| Formula | Symmetry | Case | Theory | Burgers vector magnitude of the slip [angstrom] |
|---|---|---|---|---|
| beryllium oxide (BeO) | P6_3mc | shear displacement by [0001] across the (10-10) plane, between atomic planes 1.55 Å apart | DFT (r2SCAN) | 4.371 |
| indium phosphide (InP) | F-43m | slip by 1/2[1-10] on the (111) plane, in the shuffle set, under 3% compressive strain along the plane's normal, counting the work against that constant stress | DFT (r2SCAN) | 4.177 |
| CdS | P63mc | slip by 1/3[-12-10] on (10-10), between atomic planes 2.42 Å apart, under 3% tensile strain along the plane's normal, counting the work against that constant stress | DFT (r2SCAN) | 4.164 |
| osmium (Os) | P6_3/mmc | slip by 1/3[-1-123] on the (11-22) plane | DFT (r2SCAN) | 5.113 |